glassy HfO2, reaction Hf-O + HCl → Hf-Cl + H-O of one molecule with one Hf-O bond, one bond chosen as representative, 2.1 Å long, coordination 7 O at the attacked Hf and 3 Hf at the leaving O, angles to the bond at that O 110° and 118° by PBE0-D3(BJ) on r2SCAN+rVV10 geometries (remark: a learned potential made the glass; the molecule falls apart with no barrier; the attacked bond doesn't fully break) -> theoretical gap of the cell at Γ (in the product) 6.05 eV
phosphosilicate glass with one P to eight Si (modelled as Si32P4O74), reaction P=O + HF → P(F)-OH of one molecule with one P=O bond, at one 1.45 Å bond picked as typical, with the attacked P bonded to O at 1.45, O at 1.55, O at 1.55 and O at 1.59 Å, and the double bond's O to 1 P by PBE0-D3(BJ) on r2SCAN+rVV10 geometries (remark: the glass is a bond-switching model) -> theoretical gap of the cell at Γ (before the molecule comes) 7.79 eV, theoretical gap of the cell at Γ (with the molecule beside it, before it reacts) 7.81 eV, theoretical gap of the cell at Γ (at the transition state) 7.84 eV, theoretical gap of the cell at Γ (in the product) 7.73 eV